According to RPBE on rescaled r2SCAN geometries, a freestanding 2.96-nm-thick (101)-oriented thin film of Pt$_{2}$Si in I4/mmm, tetragonal (27 atomic layers thick, terminated on each side by Pt 0.82 Å above the next Si plane before relaxation, current in the [1$\bar{1}$$\bar{1}$] direction at 300 K) (remark: not checked against measurements) has a width-normalized ballistic conductance of 17.9 G₀/nm, a Sharvin conductance per unit area of 0.462 ×10¹⁵ S/m², a ballistic conductance per unit area relative to bulk of 0.590 and a ratio of electrical conductivity to that of the bulk for a common constant relaxation time of 0.443.